Computed values

With r2SCAN+rVV10, we obtain for the (100) tetragonal YAgSe₂ surface (No. 113) (13.2 Å thin film) an E_vac − E_CBM of 4.40 eV.
With HLE16, we obtain for the (110) orthorhombic Cs₂Pt₂NiSe₄ surface (No. 69) (5.7 Å thin film) an E_vac − E_CBM of 4.23 eV.
Calculations on the (100) surface of InGa3AlP5 (Imm2) (5.9 Å film) with PBEsol yield an E_vac − E_CBM of 5.10 eV.
Calculations on the (10-10) surface of NaGeSb (P63mc) (3.5 Å film) with LDA yield an E_vac − E_CBM of 4.04 eV.
Calculations on the (11-20) rhombohedral HgAsP surface (No. 160) (8.7 Å thin film) with HISS+SOC yield an E_vac − E_CBM of 4.62 eV.
Calculations on the (110) surface of PbCO2Cl (C2/m) (8.3 Å film) with HSE06 yield an E_vac − E_CBM of 3.02 eV.
With HSE12s, we obtain for a sheet of InSiTe3 (P-31m) (2 layers) an E_vac − E_CBM of 4.39 eV.
Calculations on the (010) monoclinic Ga₂AlP₂Sb surface (No. 8) (4.0 Å thin film) with r2SCAN yield an E_vac − E_CBM of 3.63 eV.